Calculated properties

| crystal | space group | system | functional | remark | result |
|---|---|---|---|---|---|
| cubic SnPtCuIn | F-43m | - | GGA-PBE | - | formation energy 0.10 eV per atom |
| cubic BaSi2 | P4132 | with the lattice vectors of SrSi2 | GGA-PBEsol | - | lowest optical phonon at the zone centre (negative if imaginary) 60.74 cm⁻¹ |
| hexagonal Cd2La | P6/mmm | - | LDA | - | lowest optical phonon at the zone centre (negative if imaginary) 74.04 cm⁻¹ |
| rhombohedral Ge2GaSbTe5 | R3m | - | r²SCAN+rVV10 | - | volume 28.7 Å³ per atom |
| orthorhombic AlB7N8 | Pmm2 | - | optB88-vdW | doubtful | mean electron effective mass 0.84 electron masses |
| rhombohedral GaInAsSb | R3m | - | GGA-PBE | - | volume 30.1 Å³ per atom |
| tetragonal TaHf2C3 | I4/mmm | - | WC | - | calculated band gap 0.00 eV |
| tetragonal Mn2HfSr3O9 | P4/mmm | - | CHGNet 0.3.0 (machine-learned potential) | not the ground state; without LO-TO splitting | highest zone-center phonon frequency 678 cm⁻¹ |